[r2SCAN meta-GGA] monoclinic Zr6CN4O [C2], -3% biaxial strain in the (001) plane: cell volume per atom = 11.8 Å³ per atom
[HSE06 hybrid DFT] orthorhombic RuC [Immm]: cell volume per atom = 10.4 Å³ per atom
[r2SCAN meta-GGA] cubic Cs2ThI6 [Fm-3m]: cell volume per atom = 50.0 Å³ per atom
[DFT (PBEsol)] Ta15Co [Cmmm]: cell volume per atom = 17.2 Å³ per atom